Simulation summary

Hf2Mn4Al3 in P-3m1, spins ferromagnetic; r2SCAN meta-GGA; DOS near E$_F$ (about ±0.4 eV): 0.549 states/eV per atom; DOS spin polarization near E$_F$: -42.01 %; max. atomic spin moment m$_s$: 2.296 μ_B
orthorhombic tungsten carbide (W$_2$C) in Pnma; GGA-PBEsol; DOS near E$_F$ (about ±0.4 eV): 0.457 states/eV per atom
Fe3Pt2Pd in Imma, spins ferromagnetic; BEEF-vdW; DOS near E$_F$ (about ±0.4 eV): 0.761 states/eV per atom; DOS spin polarization near E$_F$: -52.25 %; max. atomic spin moment m$_s$: 2.962 μ_B
Zr3In2S6 in C2/m, -2.25% biaxial strain in the (010) plane, other dimensions held; r2SCAN meta-GGA; DOS near E$_F$ (about ±0.4 eV): 0.359 states/eV per atom; strain energy: 8.361 meV/atom; mean in-plane normal stress in the tension-positive convention: -2.528 GPa
C4H2N2Te4 in P21/c, at 4.5 GPa; DFT-LDA; DOS near E$_F$ (about ±0.4 eV): 0.292 states/eV per atom
rhombohedral scandium zirconium nitride (Sc$_8$ZrN$_6$) in R-3; MS-PBEl; DOS near E$_F$ (about ±0.4 eV): 0.335 states/eV per atom
tetragonal B$_2$Fe$_5$Si in I4/mcm; GGA-PBEsol; DOS near E$_F$ (about ±0.4 eV): 0.902 states/eV per atom; DOS spin polarization near E$_F$: -40.45 %; max. atomic spin moment m$_s$: 1.924 μ_B
tetragonal strontium calcium magnesium silicide (SrCaMgSi$_7$) in P-4m2; DFT-LDA (remark: doubtful); DOS near E$_F$ (about ±0.4 eV): 0.316 states/eV per atom
Pt5SSe8Te in P3m1; rev-vdW-DF2; DOS near E$_F$ (about ±0.4 eV): 0.308 states/eV per atom
orthorhombic La$_2$Co$_2$NiPt intermetallic in Imm2; GAM; DOS near E$_F$ (about ±0.4 eV): 1.011 states/eV per atom; DOS spin polarization near E$_F$: -43.25 %; max. atomic spin moment m$_s$: 1.557 μ_B
triclinic strontium molybdenum tungsten sulfide (SrMoW$_5$S$_8$) in P1, at 15 GPa; revTPSS; DOS near E$_F$ (about ±0.4 eV): 0.428 states/eV per atom
tetragonal hafnium cobalt nickel germanide (Hf$_4$CoNi$_3$Ge$_4$) in I-42m, -1% biaxial strain in the (001) plane; r2SCAN meta-GGA; DOS near E$_F$ (about ±0.4 eV): 0.561 states/eV per atom; strain energy: 2.882 meV/atom; mean in-plane normal stress in the tension-positive convention: -2.902 GPa
monoclinic tungsten tin platinum sulfide (WSnPt$_2$S$_8$) in C2/m; r2SCAN+SOC; DOS near E$_F$ (about ±0.4 eV): 0.334 states/eV per atom
monoclinic Co$_6$InGa$_3$Al$_2$ intermetallic in Cm; MS0; DOS near E$_F$ (about ±0.4 eV): 0.566 states/eV per atom
trigonal Pt$_4$Se$_8$Te$_2$Zr in P3m1; optPBE-vdW; DOS near E$_F$ (about ±0.4 eV): 0.294 states/eV per atom
orthorhombic Co$_2$GePtSi in Amm2, at 6 GPa; AM05; DOS near E$_F$ (about ±0.4 eV): 0.832 states/eV per atom; max. atomic spin moment m$_s$: 0.732 μ_B
orthorhombic hafnium zirconium platinum germanide (HfZr$_2$Pt$_4$Ge$_4$) in Immm, on the lattice of HfZr2Ni4Ge4; r2SCAN+rVV10; DOS near E$_F$ (about ±0.4 eV): 0.244 states/eV per atom
tetragonal Rh$_4$AuMg$_3$ intermetallic in I4/mmm; BEEF-vdW; DOS near E$_F$ (about ±0.4 eV): 0.769 states/eV per atom
trigonal C$_3$Si$_2$Sn$_7$ in P3m1, at 2 GPa; GGA-PBEsol; DOS near E$_F$ (about ±0.4 eV): 0.387 states/eV per atom
tetragonal MnAlSn intermetallic in P4/nmm, spins up-down-up-down; r2SCAN meta-GGA; DOS near E$_F$ (about ±0.4 eV): 0.453 states/eV per atom; max. atomic spin moment m$_s$: 3.417 μ_B
Pt10CdIn in Cmmm; r2SCAN-L; DOS near E$_F$ (about ±0.4 eV): 0.858 states/eV per atom
C12H16Cl2AuN4O2 in P-1, -0.8% isotropic strain within the (001) plane; optB88-vdW (remark: doubtful: the average over energy may be far from the value at the Fermi level itself, and can even change the other way); DOS near E$_F$ (about ±0.4 eV): 0.074 states/eV per atom
monoclinic CaMg$_5$ZnCu intermetallic in C2; HSE06 hybrid DFT; DOS near E$_F$ (about ±0.4 eV): 0.389 states/eV per atom
orthorhombic silver aluminum sulfide (Ag$_3$AlS$_4$) in Amm2; HSE06 hybrid DFT; DOS near E$_F$ (about ±0.4 eV): 0.408 states/eV per atom
tetragonal molybdenum germanide (Mo$_5$Ge$_3$) in I4/mcm, -1.5% uniaxial strain along [001]; r2SCAN meta-GGA; DOS near E$_F$ (about ±0.4 eV): 0.616 states/eV per atom; strain energy: 3.307 meV/atom; uniaxial stress (+ tensile, − compressive): -4.768 GPa
monoclinic VAg$_5$ intermetallic in P2/m, at 6 GPa; GGA-PBEsol; DOS near E$_F$ (about ±0.4 eV): 0.614 states/eV per atom; max. atomic spin moment m$_s$: 2.455 μ_B
monoclinic FeCo$_3$Pd$_4$Ni$_6$ intermetallic in Pm; HSE06 hybrid DFT (remark: doubtful: the cell isn't fully relaxed); DOS near E$_F$ (about ±0.4 eV): 0.318 states/eV per atom; DOS spin polarization near E$_F$: -27.95 %; max. atomic spin moment m$_s$: 3.457 μ_B
trigonal Co$_6$NiTa$_2$V$_2$ intermetallic in P3m1; HSEsol; DOS near E$_F$ (about ±0.4 eV): 0.424 states/eV per atom
monoclinic AlAs$_2$Ga$_5$N$_4$ in Cm; GGA-PBEsol; DOS near E$_F$ (about ±0.4 eV): 0.107 states/eV per atom
AgGe2Te3 in C2/m, C2/m order; GGA-PBEsol; DOS near E$_F$ (about ±0.4 eV): 0.380 states/eV per atom; energy difference ΔE with respect to the Immm ordered configuration: -0.422 meV/atom
IrCoCu2Al6 in P3m1; optB88-vdW; DOS near E$_F$ (about ±0.4 eV): 0.276 states/eV per atom
orthorhombic Ni$_2$SeTeY$_7$ in Imm2, +1% uniaxial strain along [001]; r2SCAN meta-GGA (remark: doubtful: the average over energy may be far from the value at the Fermi level itself, and can even change the other way); DOS near E$_F$ (about ±0.4 eV): 0.830 states/eV per atom